First-principles data

Formula; Symmetry; Theory; Remark; Net moment [μB per atom]
Pt4RbSi4; No. 87; r2SCAN+rVV10; -; 0.0
antiperovskite Nd3InN; Pm-3m; r2SCAN+rVV10; 4f moments left out; 0.0
Na2TlAgF6; R3; DFT-HSE06; -; 0.0
F6LiU; No. 148; r2SCAN+U; the magnetic order is undecided; 0.1
BBeIr; No. 129; r2SCAN+rVV10; -; 0.0
KAlWO5; Cc; DFT-r2SCAN; -; 0.0
AlCCl2NS; No. 26; r2SCAN+rVV10; -; 0.0
vanadium pentoxide; No. 63; r2SCAN+rVV10; -; 0.0
Ga2GeO6Zn; No. 33; DFT-r2SCAN; -; 0.0
AgCsF6Pb; No. 149; DFT-r2SCAN; -; 0.0
Pd5SnSi; P4/mmm; DFT-r2SCAN; -; 0.0
BeI4KNa; No. 62; r2SCAN+rVV10; -; 0.0
I6MgPt; No. 149; optB86b-vdW; -; 0.0
Cl5InSn2; No. 140; r2SCAN+rVV10; -; 0.0
CuCrS2; R3m; DFT-r2SCAN; -; 0.0
Cd2KSbSe4; No. 5; r2SCAN+rVV10; -; 0.0
HIn2Na4; No. 65; DFT-r2SCAN; -; 0.0
Cs2W3O9(TeO3); P63; DFT-r2SCAN; -; 0.0
HfSe3Tl2; No. 11; r2SCAN+rVV10; -; 0.0
CTi6; No. 166; DFT-r2SCAN; -; 0.0
KS5SnTa; No. 1; r2SCAN+rVV10; -; 0.0
F3InSn; No. 14; DFT-r2SCAN; -; 0.0
Rb3Sn2O3Br; P-3m1; r2SCAN+rVV10; -; 0.0
B1 barium sulfide; -; DFT-r2SCAN; -; 0.0
potassium strontium sulfate; No. 166; DFT-r2SCAN; -; 0.0
Co3LuO6; No. 19; DFT-r2SCAN; -; 0.0
Br4CdGeSb2; No. 156; HSE06+D3; -; 0.0
YAgBi2; P4/nmm; r2SCAN+rVV10; -; 0.0
IInTh; No. 129; r2SCAN+rVV10; -; 0.0
As2PtSr; No. 63; r2SCAN+rVV10; -; 0.0
Ba4Sb6Te9S4; C2/m; DFT-r2SCAN; -; 0.0
CHf2N; No. 166; DFT-PBEsol; -; 0.0